Simulation summary

We ran rev-vdW-DF2//r²SCAN+rVV10 on the ligand transfer F* + SiF2Cl2 → Cl* + SiF3Cl, which hands Cl to a top Si atom (originally bonded to 3 O and 1 F) on α-cristobalite SiO2(101) with 4.9 F per nm² (1.63 nm² cell) (remark: not checked against measurements) and found that its adsorption energy before reaction (negative if bound) is -0.28 eV, its reaction energy (from the separated reactants to the separated products) is -0.03 eV, its reaction energy (from the separated reactants to the adsorbed products, before desorption) is -0.17 eV and its desorption energy of the gaseous product is 0.14 eV.
When the reaction GeH3Cl(g) → GeH3* + Cl* (dissociative adsorption) at two neighbouring rebonded atoms at a step's foot (bare Si and bare Si) on otherwise H-covered Si(001)-2×1 with rebonded SB steps (4.73 nm² cell) is calculated with HSE06-D3(BJ)//r²SCAN+rVV10 (remark: not checked against measurements), the adsorption energy before reaction (negative if bound) is -0.60 eV and the reaction energy (from the separated reactants to the product) is -3.09 eV.
We ran HSE06-D3(BJ)//r²SCAN+rVV10 on the etch step (*Ge)3GeCl + H2O(g) → (*Ge)2GeCl(OH) + *GeH (H2O breaking the Ge-Ge back bond) on Ge(111):H with one H per top Ge (1.25 nm² surface cell) (remark: not checked against measurements) and found that its adsorption energy before reaction (negative if bound) is -0.22 eV and its reaction energy (from the separated reactants to the product) is 0.94 eV.